Simulation summary

## bare cubic TaN(100), distorted, reaction Mo(CO)6 → Mo(CO)5* + CO*, lateral cell area: 1.54 nm²
RPBE//r2SCAN+rVV10 results
remark: r2SCAN+rVV10 missed its lab check on barriers; a structure isn't fully relaxed; its electronic state is in doubt; the ideal slab's distortion is peculiar to this cell; the saddle may be that of another motion
activation energy from the adsorbed state: 0.25 eV
transition-state energy relative to the separated reactants: -0.03 eV